bilayer WS2 on monolayer MoS2 with the stacking sequence AbA/CaC/AbA, stacking written from the bottom layer up, anion sites capitalized, lattice mismatch fully accommodated by strain | LDA (remark: not checked against measurements) | computed band gap 1.0 eV